In the lab, Pt3Fe (Cu3Au type, Pm-3m) shows an ordered moment of 3.3 μB (for Fe, atomically ordered, neutron diffraction). WC gives rhombohedral Pt$_{3}$Fe [R$\bar{3}$m, rhombohedral] an electronic density of states near the Fermi level (within about 0.2 eV) of 0.995 states/eV per atom, a mean Fermi speed of 4.421 10⁵ m/s, a spin polarization around the Fermi energy of 3.09 % and a maximum atom-resolved spin moment of 2.877 μB.